Simulation summary

Crystal & Symmetry & Case & experimental value & Method & Remark & Electron affinity [eV] \\
\hline
BiSbTe2Se & - & two-dimensional crystal & - & r²SCAN & - & 4.60 \\
BaCuBSe3 & C2/m & (100) surface, 15.4 Å film & - & HSE12s+SOC & doubtful: the cells may differ in a second way, such as a distortion that only some of them made, so their differences needn't come from the stated change & 3.14 \\
monoclinic SrAgVTe3 & P21/m & (001) facet, 9.4 Å thin film & - & HSE & doubtful & 4.66 \\
monoclinic LuH2O2Cl & P21/m & (010) facet, 6.9 Å thin film & - & GGA-PBEsol & - & 2.56 \\
wurtzite AlP & P63mc & (11-20) surface, 11.6 Å film & - & revTPSS & - & 3.89 \\
RbClF & I4/mmm & (110) surface, 8.4 Å film & - & LDA & - & 3.19 \\
orthorhombic RbTl2F7 & Cmmm & (100) facet, 10.3 Å thin film & - & GGA-PBEsol & - & 6.43 \\
trigonal AlSnO3 & P-31m & (11-20) facet, 5.0 Å thin film & - & HSE & - & 3.71 \\
tetragonal InGa3N4 & I-42m & (100) facet, 4.6 Å thin film & - & r2SCAN+rVV10 & - & 4.09 \\
monoclinic ZrF4 & P21/c & (001) facet, 3.8 Å thin film & - & GGA-PBEsol & - & 5.34 \\
orthorhombic Zn3SSeTe & Imm2 & (100) facet, 8.1 Å thin film & - & rVV10 & - & 3.97 \\
monoclinic Hf5S5Se3Te2 & Cm & two-dimensional crystal, number of layers: 2 & - & HSE06+D3 & - & 4.71 \\
monoclinic LaInO3 & P21/m & (010) facet, 4.1 Å thin film & - & HISS+SOC & - & 2.02 \\
orthorhombic MgPb2SSe2 & Imm2 & (010) facet, 11.8 Å thin film & - & r²SCAN & - & 3.15 \\
In3GaAl2N6 & C2 & (100) surface, 14.9 Å film & - & HSE & - & 3.93 \\
tetragonal BaSrTe2 & P4/mmm & (110) facet, 6.8 Å thin film & - & rev-vdW-DF2 & - & 2.66 \\
tetragonal LiBiF4 & I41/a & (001) facet, 5.6 Å thin film & - & GGA-PBEsol & - & 3.25 \\
hexagonal In3P2As & P63mc & (10-10) facet, 3.6 Å thin film & - & r²SCAN & - & 3.45 \\
monoclinic AgBO2 & C2/c & (001) facet, 11.4 Å thin film & - & HSE03 & - & 4.02 \\
Bi2SSe2 & - & two-dimensional crystal & - & LDA & doubtful & 5.67 \\
monoclinic SbSeO & C2 & two-dimensional crystal, number of layers: 4 & - & HLE17 & - & 4.71 \\
GaAl2As2Sb & Imm2 & (010) surface, 12.4 Å film & - & LDA & - & 4.29 \\
rhombohedral RbLaSe2 & R-3m & (11-20) facet, 4.4 Å thin film & - & r²SCAN & - & 1.83 \\
orthorhombic CsRbPdSe2 & Imm2 & (010) facet, 7.6 Å thin film & - & HSE12 & - & 2.15 \\
trigonal BSe & P-3m1 & two-dimensional crystal, number of layers: 2 & - & LDA & - & 2.96 \\
Rh2O3(II)-type Fe2O3 & Pbcn & (100) surface, 6.9 Å film & Fe2O3 (α, R-3c): electron affinity = 4.5 eV & HSE & doubtful & 4.61 \\
ilmenite-type ZnSnO3 & R-3 & (0001) facet, 4.7 Å thin film & - & LDA & - & 4.70 \\
monoclinic ZrTi2Sn2Se10 & C2/m & two-dimensional crystal, 1L & - & LDA & - & 5.59 \\
Cd3ZnS2Te2 & P3m1 & (11-20) surface, 8.5 Å film & - & HSE & - & 3.67 \\
rhombohedral MgPb4S2Se3 & R3m & (11-20) facet, 6.2 Å thin film & - & GGA-PBEsol & doubtful: the cells may differ in a second way, such as a distortion that only some of them made, so their differences needn't come from the stated change & 4.13 \\
AlB5N6 & C2 & (100) surface, 7.9 Å film & - & HISS & - & 4.00 \\
orthorhombic ZnSi2O5 & Cmcm & (001) facet, 14.6 Å thin film & - & HSE & - & 3.59 \\